Calculated properties

BaZnSn (P6_3/mmc, #194) | r2SCAN | width of the hyperbolic range of photon energy 0.00 eV | chroma C* 11 | lightness L* 69 | redness a* 11 | yellowness b* 0.0 | least plasma energy over polarisations 0.91 eV
Sc2ZrN3 (C2/m, #12) | r2SCAN | energy of formation -2.14 eV/atom
Ta3Pd2 (I4/mmm, #139) | G0W0 from r2SCAN | lifetime of electrons at 2 eV by G0W0 7.6 fs | inelastic mean free path of electrons at 2 eV by G0W0 2.8 nm | inelastic mean free path of electrons at 5 eV by G0W0 0.5 nm | lifetime of holes at 2 eV by G0W0 6.0 fs | inelastic mean free path of holes at 2 eV by G0W0 1.2 nm
Tm2In3 (P4/m, #83) | r2SCAN | energy of formation -0.53 eV/atom